crystal; space group; method; remark; result
α-quartz-type gallium(III) arsenate; P3121; DFT-HSE06; -; calculated band gap 5.42 eV
elpasolite cesium lithium yttrium bromide; -; r2SCAN+rVV10; -; cell volume per atom 32.9 Å^3/atom
TmHgPb; P-62m; DFT-r2SCAN; 4f moments left out; net magnetization 0.00 μ_B/atom
LiSmCu2P2; P-3m1; PBEsol, at 300 K with vibrations; -; atomic volume at 300 K with phonon contributions (PBEsol) 15.11 Å^3/atom
ZrTi2S6; C2/m; r2SCAN+rVV10; -; cell volume per atom 20.5 Å^3/atom
Sr3Ge2O3Te3; R3m; r2SCAN+rVV10; -; cell volume per atom 24.3 Å^3/atom
BaNiSn2Sb; I4mm; DFT-r2SCAN; -; "phonon-limited resistivity at 300 K along the most conductive direction (r2SCAN) 14.22 micro-ohm cm; maximum-to-minimum directional resistivity ratio from the r²SCAN functional 4.91; Ziman resistivity ρe-ph at T = 77 K (r²SCAN) 3.79 micro-ohm cm; r2SCAN phonon-limited TCR at 300 K 0.348 % per K; Drude mean free time of electrons at 300 K from the r2SCAN functional 16.3 fs; r2SCAN plasma frequency 3.94 eV"
Lu2Se2ClF; Cmcm; DFT-r2SCAN; -; clamped-ion dielectric permittivity ε(∞) 4.68
Ac2ZnO4; I4/mmm; DFT-r2SCAN; -; "density 9.30 g/cm³; energy relative to competing phases 22 meV atom⁻¹; cohesion energy 5.86 eV/atom"
Hf3Mo2ReGe3; Amm2; linear response in r2SCAN; -; electron-phonon coupling constant λ (r2SCAN) 1.05
pyrochlore Hg2Ta2O7; -; derived from perturbation theory for the dielectric response (r2SCAN); -; "maximum refractive index n over all polarization directions 2.48; largest principal component of the Born dynamical charge on tantalum 8.51 e"
Mg3Ir5B2; P4/mbm; DFT-r2SCAN; -; cell volume per atom 13.2 Å^3/atom
KNbMoO6; P1; DFT-r2SCAN; -; calculated band gap 2.43 eV
PdICl; P21/c; r2SCAN+rVV10; -; cell volume per atom 27.3 Å^3/atom
Na2ZnSb4; I-42d; DFT-PBE; -; formation energy -0.20 eV/atom
LiV2ReO9; P3m1; DFT-r2SCAN; -; "density 2.92 g/cm³; energy relative to competing phases 46 meV atom⁻¹; cohesion energy 5.60 eV/atom"